Computed values

According to PBEsol ΔSCF on r2SCAN geometries, the vacancy–silicon complex (V<sub>Ga</sub>–Si<sub>Ga</sub>) in zinc-blende GaAs (charge -2, atom: As with 1 Si at 2.36 Å and 2 Ga at 2.46 Å, 2.3 Å from the defect) (remark: such values missed their lab check; one k-point can split like atoms by about 0.3 eV) has a change in arsenic 3d binding energy from its perfect-crystal value of -0.65 eV.